Computed values

GGA-PBE gives a neutral As-on-Al antisite (As_{Al}) (site 1 of 8) in Al8P3As5 (space group Cm) (supercell size: 32 atoms) an average nearest-neighbor outward relaxation at the defect site of 0.135 Å and a largest displacement magnitude among host-lattice atoms of 0.171 Å.
GGA-PBEsol gives a C substitutional on N (C_{N}) (site 3 of 4) in ScInN2 (space group P2/m) (1 out of 12) (remark: doubtful) a substitution energy E_sub of 3.54 eV.
GGA-PBE gives the RuRhAl2 (110) surface (space group P4/mmm) (d_slab = 10.5 Å) (remark: doubtful) a density of states within about 0.2 eV of the Fermi energy of 0.591 states/eV per atom.
GGA-PBE predicts that w-BN (space group P63mc) has a computed maximum bandgap in the neighbourhood of the Fermi energy of 5.184 eV and a computed gap between the highest occupied and lowest unoccupied levels of 5.184 eV. Measurements on BN (hexagonal, P63/mmc) find a band gap of 6.4 eV (approximate).
GGA-PBE predicts that a substitutional Sn impurity (Sn_{Sb}) in A7 antimony (1-in-32 doping, with +1.5% equibiaxial strain parallel to (0001)) (remark: doubtful: it includes the strain energy of another functional's geometry) has a substitution energy E_sub of 0.01 eV.
HSEsol predicts that the InAl2P3 (11-20) surface (space group P3m1) (d_slab = 4.0 Å) has a computed energy band gap of 2.81 eV.
r²SCAN gives a neutral N-on-C antisite in Ti3NbCN3 (space group R3m) (32-atom cell) a density of states within about 0.4 eV of the Fermi energy of 0.379 states/eV per atom.
GGA-PBEsol gives gallium oxide (space group R3m) a static k value of 20.6. In experiments on Ga2O3 (C2/m), the static permittivity is 10 (approximate).